At the DD-RSH-CAM level, a substitutional rhenium impurity at the silicon site in α-quartz silica (P3<sub>2</sub>21) (remark: spin-orbit coupling matters here, and is left out; less sure for a partly filled d or f shell; the host's gap may be too wide) shows a transition level above valence band (-1/-2) of 9.21 eV, a transition level below conduction band (-1/-2) of 1.71 eV, a transition level above valence band (-2/-3) of 9.58 eV and a transition level below conduction band (-2/-3) of 1.34 eV.

According to PBEsol, MoP (P-6m2) (WC-type structure, in tension along [10-10], other stresses relaxed) (remark: the same calculation in r2SCAN missed its lab check) has an ideal tensile strength (first peak of the true stress) of 31.3 GPa.

At the r²SCAN + a Boltzmann size-effect model level, L12 Cu3Au (Pm-3m) ((111) top surface, current in that plane and perpendicular to [10-1], single crystal with fully diffuse surfaces) (remark: not checked against measurements; its bulk resistivity comes from a calculation that missed its lab check) shows a thin-film resistivity at 295 K (5 nm thick) of 12.5 μΩ cm, a thin-film resistivity at 295 K (10 nm thick) of 7.86 μΩ cm and a thin-film resistivity at 295 K (20 nm thick) of 5.50 μΩ cm.

According to r²SCAN-D4//ωB97X-D3(BJ), electron-attachment-induced CO loss from gas-phase Co(CO)<sub>2</sub> giving Co(CO)⁻ (remark: not checked against measurements; the double hybrid and the other functionals disagree) has a thermochemical threshold energy at 0 K of 1.05 eV.

At the rev-vdW-DF2//r²SCAN+rVV10 level, the etch step (*Si)SiH3 + HCl(g) → *SiH + SiH3Cl(g) (HCl breaking the last Si-Si back bond) on Si(111), with one H on each top Si atom (1.15 nm² cell) (remark: r2SCAN+rVV10 missed its lab check on barriers) shows an activation barrier (from the adsorbed state) of 1.31 eV, a transition-state energy (relative to the separated reactants) of 1.18 eV, a reverse barrier (from the adsorbed products) of 1.89 eV and an overall barrier (largest rise from any state to a later one, desorption included) of 1.31 eV.

According to r²SCAN+rVV10, the HCl/α-Al<sub>2</sub>O<sub>3</sub>(0001) adsorption system (7.3 molecules nm⁻², initially clean surface) (1.37 nm² supercell) (remark: a rebuilt layer, which a real surface needn't reach) has a number of broken back bonds in the cell of 3.

At the RPBE//rev-vdW-DF2 level, the reaction NiCp2* → Ni(cyclo[CCHCHCHCH])(Cp)* + H* on Si-terminated NiSi2(111) shows an activation barrier from the adsorbed reactant of 1.20 eV and an energy of the transition state relative to the gas-phase reactant of 1.08 eV.

According to RPBE on rescaled r²SCAN geometries (VASP), Pb on Ag's site at the intrinsic stacking fault on (111) in Ag (Fm-3m) (relative to its site in the bulk) (remark: not checked against measurements) has a site energy (1.2 Å from the fault's middle, in hexagonal stacking) of -0.021 eV and a site energy (3.6 Å from the fault's middle, in cubic stacking) of -0.003 eV.

At the a collision-limit estimate on CCSD(T)//PBE0-D3(BJ) level, the gas-phase reaction ZnCl(OEt) → ZnCl + OEt (remark: not checked against measurements) shows a log10 of an upper bound on the high-pressure rate constant in s⁻¹ (200 °C) of -21.9, a log10 of an upper bound on the high-pressure rate constant in s⁻¹ (300 °C) of -14.8 and a log10 of an upper bound on the high-pressure rate constant in s⁻¹ (400 °C) of -9.9.

At the r2SCAN level, an adsorbed silicon atom on the Si-terminated surface of (010)-oriented C49 TiSi<sub>2</sub> (bulk-truncated surface, most stable termination) (remark: not checked against measurements; this ideal face wouldn't be stable in equilibrium) shows a Vineyard attempt frequency (across [100]) of 0.62 THz and a magnitude of the saddle's imaginary frequency (across [100]) of 2.1 THz.

According to PBEsol, interstitial N in a stack of amorphous Al2O3 between Ru(0001) electrodes (1.1 Å from the electrode's outer plane at interface 1, 10.5×10¹³ per cm²) (remark: one site in one model; not checked against measurements) has a formation energy at the electrode's Fermi level (against N2 molecules) of -1.23 eV.

According to ωB97M-V//ωB97X-D3(BJ), the gas-phase dissociative ionization e⁻ + InMe(PH3) → In(PH3)⁺ + CH3 + 2 e⁻ (remark: not checked against measurements) has a thermochemical threshold energy at 0 K of 7.49 eV.